Calculated properties

NbRhPtZn [I-4m2] / DFT (r2SCAN) / mean Bader basin volume (Nb): 12.5 Å³ / mean Bader basin volume (Rh): 16.5 Å³ / mean Bader basin volume (Pt): 19.1 Å³ / mean Bader basin volume (Zn): 11.4 Å³
SrCa5Au6 [Cmmm] / DFT (r2SCAN) / mean Bader basin volume (Sr): 18.5 Å³ / mean Bader basin volume (Ca): 13.9 Å³ / mean Bader basin volume (Au): 33.6 Å³
tetragonal NpB$_4$H$_{16}$ [P4$_2$/nmc, no. 137] / r2SCAN+rVV10 / mean Bader basin volume (Np): 17.8 Å³ / mean Bader basin volume (B): 4.1 Å³ / mean Bader basin volume (H): 10.7 Å³
monoclinic Au$_2$Ca$_5$ [C2/c, no. 15] / DFT (r2SCAN) / mean Bader basin volume (Ca): 19.9 Å³ / mean Bader basin volume (Au): 61.2 Å³
Au4Zn5 [I4/mmm] / DFT (r2SCAN) / mean Bader basin volume (Au): 19.7 Å³ / mean Bader basin volume (Zn): 12.2 Å³
BaPb2Se3 [Immm] / r2SCAN+rVV10 / mean Bader basin volume (Ba): 27.1 Å³ / mean Bader basin volume (Pb): 26.8 Å³ / mean Bader basin volume (Se): 35.7 Å³
monoclinic NiPbLi$_4$O$_6$ [C2, no. 5] / r2SCAN+U / mean Bader basin volume (Li): 3.0 Å³ / mean Bader basin volume (Pb): 13.4 Å³ / mean Bader basin volume (Ni): 6.7 Å³ / mean Bader basin volume (O): 13.6 Å³
orthorhombic RhBa$_4$ [Cmce, no. 64] / r2SCAN+rVV10 / mean Bader basin volume (Ba): 52.4 Å³ / mean Bader basin volume (Rh): 45.0 Å³
monoclinic Ag$_2$SbBr$_5$ [Cm, no. 8] / r2SCAN+rVV10 / mean Bader basin volume (Ag): 23.4 Å³ / mean Bader basin volume (Sb): 26.3 Å³ / mean Bader basin volume (Br): 35.4 Å³
orthorhombic IrRh$_5$Cr$_2$ [Amm2, no. 38] / DFT (r2SCAN) / mean Bader basin volume (Cr): 9.4 Å³ / mean Bader basin volume (Rh): 14.6 Å³ / mean Bader basin volume (Ir): 16.6 Å³
monoclinic Sc$_6$As$_3$P$_2$S [C2/m, no. 12] / DFT (r2SCAN) / mean Bader basin volume (Sc): 10.8 Å³ / mean Bader basin volume (As): 29.1 Å³ / mean Bader basin volume (P): 27.8 Å³ / mean Bader basin volume (S): 26.0 Å³
C3H6ClN3 [P21/c] / r2SCAN+rVV10 / mean Bader basin volume (C): 10.3 Å³ / mean Bader basin volume (H): 4.3 Å³ / mean Bader basin volume (N): 13.3 Å³ / mean Bader basin volume (Cl): 35.5 Å³